tetragonal BaAgGaGe2 (I-4m2, no. 119), substitutional Pb on the Ga site (PbGa), site fraction 1/5
functional: HSE06
remark: doubtful: it includes the strain energy of another functional's geometry
substitutional energy: 0.6 eV

Ti5Ni4P4 (P-1), Pt substituting for Ni, 1 in 8
functional: PET-OMat-S (machine-learned potential)
substitutional energy: 0.3 eV

hexagonal WMo3Se6Te2 (P-6m2, no. 187), substitutional P on the Te site (PTe), site fraction 1/6
functional: rVV10
substitutional energy: 0.0 eV

monoclinic Ge2Sb4S3Te5 (Cm, no. 8), substitutional In on the Ge site (InGe) (site 2 of 2), site fraction 1/6
functional: LDA
remark: doubtful: it includes the strain energy of another functional's geometry
substitutional energy: 0.0 eV

monoclinic AgSn2As3 (Cc, no. 9), substitutional Ge on the As site (GeAs) (site 1 of 3), site fraction 1/18
functional: r²SCAN
substitutional energy: 0.6 eV

Ti3C2Si (P63/mmc), Al substituting for Ti (6-fold site), 1 in 24
functional: r²SCAN
substitutional energy: 2.9 eV

monoclinic Cu2ZnSnSe3Te (Cm, no. 8), substitutional In on the Zn site (InZn), site fraction 1/4
functional: PET-OMat-S (machine-learned potential)
substitutional energy: 0.4 eV

SrRu2GeP (I4mm), Fe substituting for Ru, 1 in 10
functional: PBEsol
substitutional energy: 0.5 eV

tetragonal TiMnGa4 (P4/mmm, no. 123), substitutional Nb on the Ti site (NbTi), site fraction 1/4
functional: r²SCAN
substitutional energy: 0.8 eV

YPd6Ga4 (P-6m2), Cd substituting for Ga (9-fold site), 1 in 12
functional: r2SCAN+SOC
remark: doubtful: it includes the strain energy of another functional's geometry
substitutional energy: 1.4 eV

hexagonal Ni3C (P6322, no. 182), substitutional Cu on the Ni site (CuNi), site fraction 1/18
functional: r2SCAN-L
remark: doubtful: it includes the strain energy of another functional's geometry
substitutional energy: 0.5 eV

orthorhombic SrSc2O4 (Cmcm, no. 63), substitutional Bi on the Sc site (BiSc), site fraction 1/12
functional: r2SCAN+rVV10
substitutional energy: 7.2 eV

tetragonal Mn4N3 (I4/mmm, no. 139), substitutional Cr on the Mn site (CrMn) (5-fold site), site fraction 1/20
functional: PET-OMat-S (machine-learned potential)
substitutional energy: -0.1 eV

trirutile-type MgBi2O6, substitutional N on the O site (NO) (site 1 of 2), site fraction 1/24
functional: LDA
remark: doubtful: it includes the strain energy of another functional's geometry
substitutional energy: 4.2 eV

tetragonal KNaLaNbO5 (P4/nmm, no. 129), substitutional Hf on the Nb site (HfNb), site fraction 1/4
functional: HSE06
remark: doubtful: the cell isn't fully relaxed
substitutional energy: 2.2 eV

orthorhombic TiRuSi (Pnma, no. 62), substitutional Ge on the Si site (GeSi), site fraction 1/8
functional: PBEsol
substitutional energy: 0.7 eV

orthorhombic ordered ZnSe0.5Te0.5 (Pmm2, no. 25), substitutional Cl on the Se site (ClSe) (site 2 of 2), site fraction 1/6
functional: r²SCAN
substitutional energy: 1.4 eV

tetragonal La3Pd2Si2N3 (I4/mmm, no. 139), substitutional Ga on the Si site (GaSi), site fraction 1/10
functional: r²SCAN
substitutional energy: 0.8 eV

La5Sn2O12 (C2/m), Tl substituting for Sn, 1 in 4
functional: vdW-DF2
remark: doubtful: it includes the strain energy of another functional's geometry
substitutional energy: 4.6 eV

MoCu (P4/mmm), Nb substituting for Mo, 1 in 16
functional: HSE06
substitutional energy: -0.3 eV

Cu3Au-type NbIr3, substitutional Li on the Nb site (LiNb), site fraction 1/8
functional: PBEsol
remark: doubtful
substitutional energy: 2.3 eV

trigonal W2Mo4C5Si (P3m1, no. 156), substitutional Sn on the Si site (SnSi), site fraction 1/4
functional: PBEsol
substitutional energy: 2.1 eV

trigonal Ti3TaIn2C2 (P3m1, no. 156), substitutional W on the Ta site (WTa), site fraction 1/4
functional: r²SCAN
substitutional energy: 1.0 eV

trigonal ordered Ta1.75Nb0.25N (P3m1, no. 156), substitutional O on the N site (ON) (site 4 of 4), site fraction 1/16
functional: HSE06
substitutional energy: 0.0 eV